DFT results

| Formula | Symmetry | Case | Functional | Remark | Result | experiment |
|---|---|---|---|---|---|---|
| rhombohedral Al2AsSb | R3m | - | r2SCAN meta-GGA | - | hole effective mass (harmonic mean over directions) 0.227 m_0 | - |
| monoclinic Sn2SSe3 | P21/m | ultrathin sheet, 3-layer | PBEsol+D3(BJ) | - | hole effective mass (harmonic mean over directions) 0.364 m_0 | - |
| monoclinic GeHfN2O | Cm | - | DFT (PBE) | doubtful | hole effective mass (harmonic mean over directions) 2.246 m_0 | - |
| Zr2PbSiO8 | I-4m2 | - | mBJ | doubtful | hole effective mass (harmonic mean over directions) 1.691 m_0 | - |
| triclinic Pd2As3P | P1 | - | DFT-LDA | doubtful: the gap is so narrow that the bands may be inverted | hole effective mass (harmonic mean over directions) 0.200 m_0 | - |
| GaAlP2 | P3m1 | - | TPSS | - | hole effective mass (harmonic mean over directions) 0.334 m_0 | - |
| 2H-MoTe2 | P63/mmc | ultrathin sheet, 1 monolayer | DFT-LDA | - | hole effective mass (harmonic mean over directions) 0.693 m_0 | - |
| Mg5ZnCdSe7 | Imm2 | - | MS2 | doubtful | hole effective mass (harmonic mean over directions) 0.977 m_0 | - |
| orthorhombic Al4TaNb3O16 | Immm | - | DFT (PBE) | - | hole effective mass (harmonic mean over directions) 1.661 m_0 | - |
| orthorhombic Si2GeO6 | C222 | - | r²SCAN+D3(BJ) | doubtful | hole effective mass (harmonic mean over directions) 2.952 m_0 | - |
| In3GaSe4 | Pm | sheet, 2 layers | PBE+D3(BJ) | - | hole effective mass (harmonic mean over directions) 2.059 m_0 | - |
| rutile TiO2 | P42/mnm | - | r2SCAN meta-GGA | - | hole effective mass (harmonic mean over directions) 2.470 m_0 | TiO2 (anatase, I41/amd): hole mass = 0.8 m_e |
| tetragonal BiOI | - | ultrathin sheet, 1 monolayer | GLLB-SC | - | hole effective mass (harmonic mean over directions) 0.496 m_0 | - |
| In2SeS | Pmn21 | - | r²SCAN+D3(BJ)-ATM | - | hole effective mass (harmonic mean over directions) 0.448 m_0; Voigt–Reuss–Hill shear modulus 19.80 GPa; VRH Young's modulus 48.65 GPa; maximum zone-centre vibrational frequency of the computational cell 314.0 cm^-1; VRH Poisson's ratio 0.228; polycrystalline longitudinal elastic wave velocity vl 3.185 km s⁻¹ | - |
| Na6B2Se5S | P1 | - | LDA+SOC | doubtful | hole effective mass (harmonic mean over directions) 1.501 m_0 | - |
| tetragonal InGa4AsP4 | I-4 | - | DFT (PBE) | - | hole effective mass (harmonic mean over directions) 0.180 m_0 | - |